9R-BaMnO3 (R-3m)
functional: r²SCAN
bulk modulus: 121 GPa

Co3Fe2Si (No. 164)
functional: r²SCAN, for the best-conducting or the mean polarisation
remark: above a zero of ε1 at 1.13 eV that is too damped to count
energy of the lowest plasmon for the best-conducting or the mean polarisation: 18.23 eV

lapieite (NiCuSbS3)
functional: HSE
computed band gap: 1.34 eV

ZrMoGe (Pnma)
functional: r²SCAN
density: 8.23 g/cm³
energy above competing phases: -31 meV/atom
cohesive energy: 5.72 eV/atom
states at Fermi level: 0.40 per eV per atom

Cu7Rh (No. 225)
functional: r²SCAN
net magnetic moment: 0.00 μB/atom

AlNaF4(010) surface (No. 63)
functional: r²SCAN+rVV10
ionization energy: 8.22 eV

HgAg2SiSe4 (No. 121)
functional: r²SCAN
volume: 25.8 Å³/atom

Bi6TiO16P2 (No. 5), wavelength: 589
functional: HSE06 with independent particles, at long wavelengths
long-wave refractive index by independent particles on HSE06's bands: 2.10
long-wave birefringence by independent particles on HSE06's bands: 0.056

W2Gd2O9 (No. 14)
functional: r²SCAN+U
remark: the magnetic order is undecided
largest atomic moment: 6.87 μB
magnetisation: 0.00 T
lead of parallel spins over the best other order: -1 meV per magnetic atom

La2CuAu2 (C2/m)
functional: Meep, on r²SCAN
wire-grid extinction ratio at 193 nm: 16.9 dB
wire-grid transmittance at 193 nm: 27 %

Zr4CaN5 (No. 87)
functional: r²SCAN
formation energy: -1.86 eV/atom

Ti3Ca4O10 (No. 61)
functional: r²SCAN+U+rVV10
net magnetic moment: 0.00 μB/atom

Ni4Sc3Y (No. 166)
functional: G₀W₀@r²SCAN
lifetime of electrons at 2 eV by G0W0: 6.5 fs
inelastic mean free path of electrons at 2 eV by G0W0: 1.3 nm
inelastic mean free path of electrons at 5 eV by G0W0: 0.4 nm
lifetime of holes at 2 eV by G0W0: 5.7 fs
inelastic mean free path of holes at 2 eV by G0W0: 0.5 nm

Hf4N3 (R3m)
functional: r²SCAN
root-mean-square Fermi velocity: 2.50 10⁵ m/s
plasma frequency along a: 2.28 eV
plasma frequency along b: 2.28 eV
plasma frequency along c: 2.09 eV

InLa2N (No. 63), temperature: 300, mass of: N, mass: 127.6
functional: Boltzmann equation in the hybrid HSE06, with N's mass set to 127.6
remark: without scattering by electrons; metallic, and in good metals electrons carry most of the heat; the lattice part leaves out scattering by electrons, so may be too high
mean lattice thermal conductivity at 300 K by the Boltzmann equation in HSE06, with one element's mass changed: 2.19 W/(m K)
lattice thermal conductivity in its best direction at 300 K by the Boltzmann equation in HSE06, with one element's mass changed: 2.80 W/(m K)
lattice thermal conductivity in its worst direction at 300 K by the Boltzmann equation in HSE06, with one element's mass changed: 1.35 W/(m K)
ratio of the best direction's lattice thermal conductivity to the worst's at 300 K by the Boltzmann equation in HSE06, with one element's mass changed: 2.08
mean lattice thermal conductivity with one isotope of each element at 300 K by the Boltzmann equation in HSE06, with one element's mass changed: 2.19 W/(m K)
lattice thermal conductivity along a at 300 K by the Boltzmann equation in HSE06, with one element's mass changed: 2.42 W/(m K)

CdBaO2 (No. 62)
functional: HSE
computed band gap: 2.25 eV

PtAs (No. 164)
functional: r²SCAN
shear modulus: 33 GPa
Young's modulus: 92 GPa

ilmenite-type ZnGeO3 (No. 148)
functional: r²SCANh
computed least direct gap: 4.45 eV
computed band gap with spin-orbit coupling: 4.27 eV
density: 6.33 g/cm³
energy above competing phases: 17 meV/atom

trigonal Ge2Sb2Te5(0001) surface
functional: r²SCAN+rVV10
ionization energy: 5.15 eV

Ca4Te3S(11-20) surface (No. 160)
functional: r²SCAN
ionization energy: 5.28 eV

monoclinic Fe2S3O12, transition: Curie
functional: HSE06 fit to orders
mean-field Curie temperature by the fit to orders in HSE06: 38 K
Curie-Weiss temperature by the fit to orders in HSE06: -61 K
magnon bandwidth by the fit to orders in HSE06: 5 meV
experiment: Curie-Weiss temperature = -82 K (monoclinic, fit above 60 K, magnetic susceptibility)

chalcopyrite CdSiAs2, temperature: 300
functional: HSE
lattice thermal conductivity along c at 300 K by the Boltzmann equation in HSE06: 7.93 W/(m K)

LaCa4Te5 (No. 87)
functional: r²SCAN+rVV10
shear modulus: 27 GPa
Young's modulus: 68 GPa

MnFeAl (P63/mmc), (11-23) surface
functional: r²SCAN
remark: perhaps lowered by a distortion
surface energy: 1.94 J/m2

Li2Pd3Pt (C2/m)
functional: r²SCAN
net magnetic moment: 0.00 μB/atom

Hf2Sc3Sb3 (No. 193)
functional: r²SCAN+rVV10, from the optical spectrum
plasma energy of the free electrons: 3.27 eV

Ni2Gd2O5 (No. 9), temperature: 300
functional: Boltzmann equation in r²SCAN+U
mean width of the phonons, as a share of their frequency, in r2SCAN+U at 300 K: 2.3 %
share of the lattice thermal conductivity that is tunnelling between modes at 300 K by the Boltzmann equation in r2SCAN+U: 8.00 %

VZn2BiO6 (No. 2)
functional: Boltzmann equation in the hybrid HSE06
share of the lattice thermal conductivity that is tunnelling between modes at 300 K by the Boltzmann equation in HSE06: 22.98 %
ratio of the lattice thermal conductivity in HSE06 at 300 K in the best direction to that in the worst: 1.62
lattice thermal conductivity in HSE06 at 300 K in the worst direction: 1.18 W/(m K)
mean width of the phonons, as a share of their frequency, in HSE06 at 300 K: 4.5 %
mean lattice thermal conductivity at 300 K by the Boltzmann equation in HSE06: 1.61 W/(m K)

V4Co2N (Fd-3m)
functional: r²SCAN, for the best-conducting or the mean polarisation
remark: above a zero of ε1 at 0.25 eV that is too damped to count
energy of the lowest plasmon for the best-conducting or the mean polarisation: 14.04 eV

SnTi9O20 (No. 12)
functional: r²SCAN with independent particles and HSE06's gap
Abbe number: 18.1
spread of the onset of absorption between polarisations: 0.30 eV
electronic permittivity by independent particles: 5.60
limiting solar efficiency of a film 500 nm thick: 0.2 %
absorption coefficient at 589 nm: 0.00 per μm

Ir2MgSc3 (No. 123)
functional: r²SCAN
bulk modulus: 85 GPa

olivine-type Mg2SiS4
functional: r²SCAN+rVV10
lattice thermal conductivity in its best direction at 300 K by the Boltzmann equation in r2SCAN: 7.32 W/(m K)
rise in the lattice thermal conductivity in r2SCAN with dispersion forces at 300 K with one isotope of each element: 1.8 %